Computed values

Compound  Symmetry  Case  Functional  Remark  Isotropic ¹⁷⁷Hf hyperfine coupling a [MHz]  Axial ¹⁷⁷Hf hyperfine coupling b (A∥ = a + 2b) [MHz]
HfO2  Pca21, no. 29  pair made of the H interstitial and Al replacing Hf, charge +1, spin 1/2, about C1 symmetry, nucleus: Hf with 7 O at 2.05 to 2.26 Å, 2.13 Å from the atom with the most spin  HSE  a lower, rearranged state exists; the electron may be partly the host's own; the isotropic part lacks core polarization  -13.6  -0.38